First-principles data

Within PBEsol+DMFT, Ge substituting for In in Ni3InSnS2 in R-3m (1 in 4) is found to have a max. long-lived d moment (PM state) of 0.080 Bohr magnetons and a largest instantaneous d-shell moment m_inst of 0.990 Bohr magnetons.
Within mBEEF, intermetallic Sc4Pt2NiZn in R-3m, no. 166 is found to have a DOS near E_F (about ±0.4 eV) of 0.620 states/eV per atom.
The (11-20) surface of CdIn4P4Se in R3m (8.4 Å film) was studied in HSE12, where its E_vac − E_CBM equals 3.72 eV.
A neutral vacancy on the Ni sublattice in intermetallic LuNi4Cd in F-43m, no. 216 (24-atom cell, μ_i = μ_i(pure element)) was studied in r²SCAN, where its energy of formation equals 1.66 eV.
Within r²SCAN, Ga substituting for Sn in RbSn2Cl5 in I4/mcm (25% Ga) is found to have a total magnetic moment per cell of 0.999 Bohr magnetons and a maximum local spin moment of 0.400 Bohr magnetons.
Within vdW-DF3-opt1, a (001) thin film of cadmium tin selenide CdSn4Se5 (~15 Å thick ({100} of the parent cubic lattice), outermost Se replaced by S) is found to have a work function Φ of 4.32 eV.
In on the Cu site in chalcopyrite copper aluminum selenide (x_In = 25%) was studied in HSE, where its calculated widest DOS gap near the Fermi level E_F equals 0.665 eV and its calculated ε(lowest unoccupied) − ε(highest occupied) equals 0.073 eV. In the lab, undoped CuAlSe2 (chalcopyrite, I-42d) shows a band gap of 2.7 eV (direct).
The (110) surface of SrFeN2 in P21/c (8.8 Å film) was studied in N12, where its DOS near E_F (about ±0.2 eV) equals 0.607 states/eV per atom.
YNbN2O in Pmc2_1, no. 26 was studied in GGA-PBEsol, where its average high-frequency dielectric constant equals 8.190 and its n_∞ (orientational average) equals 2.862.
A neutral vacancy on the Ta sublattice in a sheet of platinum tantalum selenide PtTa2Se6 (27-atom cell, μ_i = μ_i(pure element)) was studied in BEEF-vdW (remark: doubtful: it includes the strain energy of another functional's geometry), where its energy of formation equals 4.63 eV.
Sc substituting for Nb (site 2 of 3) in Nb5Ir4Zn in P4/mmm (1 in 20) was studied in r²SCAN, where its lattice parameter a equals 2.874 angstrom, its lattice parameter c equals 19.28 angstrom, its mean distance between the dopant and its 12 nearest neighbours equals 2.826 angstrom and its change in cell volume per atom equals 0.342 %.
Ba on the Rb site in Rb2TeO2F4 in I4/m, no. 87 (site fraction 1/8) was studied in HSE, where its calculated widest DOS gap near the Fermi level E_F equals 4.747 eV and its calculated ε(lowest unoccupied) − ε(highest occupied) equals 0.000 eV.
Within HSE, an intermetallic Ta2AuAl(110) slab in P4mm, no. 99 (6.0 Å thick layer) is found to have a calculated band gap of 0.00 eV.
A neutral vacancy on the Ti sublattice (site 2 of 4) in zirconium titanium nitride ZrTi7N8 in Cmmm, no. 65 (32-atom cell, μ_i = μ_i(pure element)) was studied in r2SCAN+rVV10, where its energy of formation equals 3.94 eV.
Co on the Pt site (site 1 of 4) in intermetallic Sc2Pt9Ni in P4/mmm, no. 123 (site fraction 1/18) was studied in r²SCAN, where its DOS near E_F (about ±0.4 eV) equals 0.837 states/eV per atom, its near-E_F spin polarization equals -20.50 % and its maximum local spin moment equals 2.177 Bohr magnetons.
Within HISS, a silver tetrathioarsenate(100) slab in Pmn2_1, no. 31 (7.7 Å thick layer) is found to have a calculated band gap of 3.20 eV.
The (11-20) surface of Pb2SnS2Te in P-3m1 (8.5 Å film) was studied in GGA-PBEsol, where its ionization potential equals 4.48 eV.
Within MS1, a neutral vacancy on the In sublattice (next to 2 In, 6 Ni and 1 Sn) in intermetallic Ni2InSn in Pmm2, no. 25 (24-atom supercell) is found to have a DOS near E_F (about ±0.4 eV) of 0.523 states/eV per atom.
Within optB88-vdW, Ca2Li8As3P in Pm (remark: doubtful: it includes the strain energy of another functional's geometry) is found to have an E_mix (ref. CaLi4P2 and CaLi4As2, both R-3m) of 2.010 meV atom⁻¹.
A (11-20) thin film of magnesium carbodiimide (approximately 8 Å thick, with Cd on the outermost Mg sites) was studied in GGA-PBEsol, where its E_vac − E_CBM equals 2.44 eV.
A neutral vacancy on the Pd sublattice (site 1 of 3) in intermetallic CaPd6Cu6 in C2/m, no. 12 (26-atom supercell) was studied in r2SCAN+SOC, where its DOS near E_F (about ±0.4 eV) equals 0.345 states/eV per atom.
Within r²SCAN, a Zr4SnPN2(11-20) slab in P-6m2, no. 187 (6.7 Å thick layer) is found to have a mean nearest-neighbour (NN) spacing of 2.328 angstrom, a film thickness (nucleus to nucleus) of 5.520 angstrom and a minimum nearest-neighbour distance of 2.117 angstrom.
a hafnium(III) nitride(10-10) slab in P6_3/mmc, no. 194 (8.1 Å thick layer) was studied in r²SCAN, where its mean nearest-neighbour (NN) spacing equals 2.212 angstrom, its film thickness (nucleus to nucleus) equals 6.811 angstrom and its minimum nearest-neighbour distance equals 2.176 angstrom.
A 2D sheet of manganese ruthenium selenide MnRuSe2 in P-4m2, no. 115 (2-layer) was studied in HSE06+D3(BJ) (remark: doubtful: this k-mesh is coarse for a metal), where its work function Φ equals 4.66 eV.